## chalcopyrite CdSiSb2, hole-type charge carriers
HSE06 + SOC results
Seebeck coefficient at 600 K and a carrier concentration of 1e+18 cm⁻³: 462 μV K⁻¹
Seebeck coefficient at 600 K and a carrier concentration of 1e+19 cm⁻³: 276 μV K⁻¹
Seebeck coefficient at 600 K and a carrier concentration of 1e+20 cm⁻³: 137 μV K⁻¹
Seebeck coefficient at 600 K and a carrier concentration of 1e+21 cm⁻³: 56 μV K⁻¹